Computed values

[GW (G0W0 from r2SCAN)] C₁₄H₁₆Ag₂N₆O₈ in P1̄, triclinic: computed band gap = 5.18 eV